crystal & symmetry & method & remark & result \\
\hline
KAsP2O8 & R-3 & DFT (r2SCAN) & - & electron effective mass 1.40 m_e \\
Sr$_2$Ni$_2$Ga$_3$ & C2/m & DFT (r2SCAN) & metallic, and in good metals electrons carry most of the heat & Pugh's ductility index (B/G) 1.89; longitudinal acoustic velocity 4.41 km s⁻¹; shear wave velocity 2.45 km s⁻¹; average elastic wave velocity v$_m$ 2.73 km s⁻¹; T$_{Debye}$ 299 K; κ$_{ph}$,min 0.70 W m-1 K-1 \\
C$_4$H$_{10}$N$_8$O$_8$ & P2$_1$/c & r2SCAN+rVV10 & - & mean atomic volume 8.7 A^3/atom \\
PtCuAl$_4$ & P4/mmm & DFT (r2SCAN) & - & Re(ε) at 633 nm -12; imaginary part of the dielectric function at 633 nm 4.7 \\
C$_6$H$_8$N$_6$O$_4$ & P$\bar{1}$ & r2SCAN+rVV10 & - & m$_h$* at 8° from [011] 3.5 m_e; m$_h$* at 19° from [11$\bar{1}$] 18 m_e; hole effective mass at 11° from the normal to the bc plane 48 m_e \\
C$_{22}$H$_{24}$O$_8$ & P$\bar{1}$ & r2SCAN+rVV10 & - & 2p orbital population per C atom (occupied states) 2.6; VBM-referenced center of mass of the occupied C 2p partial DOS -5.53 eV; 1s orbital population per H atom (occupied states) 0.6; VBM-referenced center of mass of the occupied H 1s partial DOS -5.93 eV; 2p orbital population per O atom (occupied states) 4.3; VBM-referenced center of mass of the occupied O 2p partial DOS -5.03 eV \\
columbite-type magnesium metavanadate & - & DFT (r2SCAN) & - & VB1–VB2 splitting 0.00 eV \\
C17H15FO3S & P-1 & r2SCAN+rVV10 & - & m$_e$* at 6° from b 7.7 m_e; electron m* at 18° relative to the a–b plane normal 29 m_e \\